Simulation summary

formula & symmetry & case & theory & remark & result \\
\hline
NbRuNiAl & I-4m2 & - & PBEsol & - & E_f -0.44 eV/atom \\
ZrVSnSe₆ & Cm & two-dimensional (2D) nanosheet, 2 layers & LDA & - & workfunction 5.74 eV \\
Hf₃RhCu₂ & P4/mmm & (101) facet, 9.2 Å film & PBEsol & - & surface energy 2.16 J m⁻² \\
Ta₃NbMn₂Ru₆ & I4mm & - & PBEsol & - & magnetic moment per atom 0.73 Bohr magnetons per atom \\
PtPdNi₄ & F4̄3m & neutral H interstitial (Hᵢ), 24-atom cell, from the pure elements & HSE06 & doubtful: it includes the strain energy of another functional's geometry & energy of formation -3.30 eV \\
VRh₃Ga₂ & P4/mmm & (110) facet, 6.0 Å film & r2SCAN & - & electronic DOS in a window of about ±0.2 eV centered on the Fermi energy 0.696 states/eV per atom \\
BaAu₂Sn & R3̄m & (101̄0) facet, 8.2 Å film & HSE06 & doubtful & workfunction 3.31 eV \\
Ta₂NbC₃ & P3̄m1 & (101̄0) facet, 5.4 Å film & PBEsol+DMFT & - & largest screened d-shell local moment in the paramagnetic phase 0.020 μ_B; max. d-shell μ_inst 1.634 μ_B; quasiparticle mass enhancement factor m*/mb 1.008 \\
La₆In₂CO & Fm3̄m & Sc at the In position (Sc(In)), 1 in 8 & PBEsol & doubtful & energy of substitution 2.41 eV \\
MgCu₃O₄ & Cmmm & - & r2SCAN & doubtful & b-axis lattice constant 9.763 Å \\
Ni₄Zn & R3̄m & (101̄1) facet, 8.6 Å film & HISS & doubtful: the cells may be in different spin or electronic states, so their differences needn't come from the stated change & electronic DOS in a window of about ±0.2 eV centered on the Fermi energy 0.218 states/eV per atom; spin polarisation near the Fermi level -2.66 %; largest local spin magnetic moment μ_spin 0.972 μ_B \\
KGeNO & Pca2₁ & (100) facet, 11.5 Å film & r2SCAN & - & valence band maximum below the vacuum level 4.94 eV \\
Sr₂AgGe₂ & C2/m & neutral Ge self-interstitial (Geᵢ), 30-atom cell & r2SCAN & - & electronic DOS in a window of about ±0.4 eV centered on the Fermi energy 0.315 states/eV per atom \\
Pd₅PtB₄ & C2 & - & HSE06 & - & calculated band-gap energy 0.00 eV \\
ordered PdIn₀.₅Al₀.₅ & P4/mmm & (110) facet, 13.0 Å film & HISS & doubtful: it includes the strain energy of another functional's geometry & surface energy 1.21 J m⁻² \\
ZrPdIn2 & Cmcm & - & PBEsol & - & V/N 19.8 Å³/atom \\
NaAgF2 & R-3m & - & DSH & - & calculated max. energy gap near EF 5.662 eV; calculated occupied-unoccupied gap 5.662 eV \\
Zr₂PdNiCu₂In₂ & P4̄m2 & Ag at the Ni position (Ag(Ni)), 1 in 4 & HISS & - & electronic DOS in a window of about ±0.4 eV centered on the Fermi energy 0.247 states/eV per atom \\
Ca₂Pt₃Cu & R3̄m & neutral Cu vacancy (V(Cu)), 24-atom cell, from the pure elements & TM & doubtful: it includes the strain energy of another functional's geometry & energy of formation 1.51 eV \\
MgHg₃S₃Se & R3m & (112̄0) facet, 6.3 Å film & HSE06 & - & calculated direct band gap 2.029 eV \\
Hf₂Pt₂AlSb & I4̄2d & (110) facet, 4.4 Å film & HISS+SOC & - & workfunction 4.27 eV \\
Y₂PtAl₆Ge₄ & R3̄m & neutral Pt vacancy (V(Pt)), 52-atom cell & SOGGA11 & - & electronic DOS in a window of about ±0.4 eV centered on the Fermi energy 0.251 states/eV per atom \\
ordered InTe₀.₅Se₀.₅ & P2/m & - & rev-vdW-DF2 & - & bulk elastic modulus 23 GPa \\
Hf₆MnSn₂ & P6̄2m & neutral Hf vacancy (V(Hf)) (13-fold site), 27-atom cell & r²SCAN+rVV10+SOC & doubtful: the average over energy may be far from the value at the Fermi level itself, and can even change the other way & electronic DOS in a window of about ±0.4 eV centered on the Fermi energy 0.794 states/eV per atom \\